Within PBEsol, a neutral Zn-on-Nb antisite in Nb2Rh9Zn (P4/mmm) (48-atom cell) is found to have a density of states within about 0.4 eV of the Fermi level of 0.897 states/eV per atom. Within PBEsol, cadmium incorporated on the mercury sublattice (CdHg) (site 3 of 5) in trigonal Hg₅ZnTe₆ (P3m1) (on 1 of 15 sublattice sites) is found to have a substitution energy of -0.44 eV. Within r²SCAN, a (001) film of NiAu2 (about 13 Å thick, with Pd for the outermost Au) is found to have a net moment of 0.29 μB/atom. orthorhombic Ru₂CuAl₃ (Pmma) was studied in HSE06, where its density of states within about 0.4 eV of the Fermi level equals 0.335 states/eV per atom. Within TASK, neutral hydrogen in an interstitial position (Hᵢ) in trigonal CoPbO₆At (P312) (27-atom simulation cell) (remark: doubtful: the moment doesn't fit the electron count, so bands are partly filled on this k-mesh) is found to have a net spin moment of the cell of 12.48 μB and a largest spin moment on one atom of 3.082 μB. a rhombohedral Ti₃In₂(0001) slab (R-3m) (t_film = 4.9 Å) was studied in PBEsol, where its work function equals 4.38 eV. Within PBEsol, a tetragonal Hf₅RhSb₂(101) slab (I4/mcm) (t_film = 4.9 Å) is found to have a density of states within about 0.2 eV of the Fermi level of 1.035 states/eV per atom. monoclinic LaLuO₃ (lanthanum lutetium oxide) (C2/m) was studied in r²SCAN, where its mean electron mass equals 1.27 m_e. Magnesium incorporated on the scandium sublattice (MgSc) (8-fold site) in rhombohedral Sc₄IrPt₂Zn (R-3m) (on 1 of 16 sublattice sites) was studied in vdW-DF-C09, where its density of states within about 0.4 eV of the Fermi level equals 0.532 states/eV per atom. Within HSE12s, monoclinic ordered Cd₀.₂₅Hg₀.₂₅Zn₀.₅Se (Pm) is found to have a mean electron mass of 0.11 m_e. Indium incorporated on the aluminum sublattice (InAl) (next to 3 Al and 5 Au) in orthorhombic Sr₂Au₅Al₅ (Pmmm) (on 1 of 10 sublattice sites) was studied in TPSS (remark: doubtful: it includes the strain energy of another functional's geometry), where its substitution energy equals 0.39 eV. Within r²SCAN+D3(BJ), the (10-11) surface of Ca2SF2 (P-3m1) (9.0 Å film) is found to have an ionization energy of 2.32 eV. Within optB86b-vdW, a monoclinic Ta₅Ru(100) slab (C2/m) (t_film = 9.7 Å) is found to have a density of states within about 0.2 eV of the Fermi level of 1.033 states/eV per atom. Tungsten incorporated on the vanadium sublattice (W_V) (13-fold site) in tetragonal V₃Pd₂ (I4/mmm) (on 1 of 15 sublattice sites) was studied in r²SCAN-L, where its density of states within about 0.4 eV of the Fermi level equals 0.888 states/eV per atom. Within TPSS, a tetragonal Ra₂TeH₂(101) slab (I4/mmm) (t_film = 8.5 Å) is found to have an ionization energy of 2.74 eV. tetragonal TiCo₂Pt (P4/mmm) was studied in HSE06 (remark: doubtful: a missing or small moment may come from starting with too little spin, or none), where its density of states within about 0.4 eV of the Fermi level equals 0.360 states/eV per atom. A neutral Cu-on-Zn antisite (13-fold site) in Au2CuZn4 (R-3m) (28-atom cell) was studied in HSE06 (remark: doubtful), where its density of states within about 0.4 eV of the Fermi level equals 0.202 states/eV per atom. tetragonal Ta₂Pd (P4/nmm) was studied in PBEsol, where its lowest optical phonon at the zone centre (negative if imaginary) equals 82.50 cm⁻¹. a tetragonal ordered RuGe₀.₂Si₀.₈(110) slab (P4/mmm) (t_film = 8.3 Å) was studied in PBEsol, where its surface energy equals 1.87 J/m2. Within PBEsol, tetragonal Hf₅CN₄ (I4/mmm) is found to have a lowest optical phonon at the zone centre (negative if imaginary) of 89.86 cm⁻¹. cubic double perovskite Ba₂YMoO₆ was studied in HISS, where its density of states within about 0.4 eV of the Fermi level equals 0.323 states/eV per atom. Within vdW-DF, CoAu2CuSn4 (P2/m) is found to have a density of states within about 0.4 eV of the Fermi level of 0.505 states/eV per atom. Potassium incorporated on the barium sublattice (KBa) in rhombohedral BaCa₂LaAg₄ (R-3m) (on 1 of 4 sublattice sites) was studied in PBEsol, where its density of states within about 0.4 eV of the Fermi level equals 0.683 states/eV per atom. an orthorhombic MnCo(100) slab (Pmma) (t_film = 7.8 Å) was studied in LDA (remark: doubtful: it includes the strain energy of another functional's geometry), where its surface energy equals 3.46 J/m2.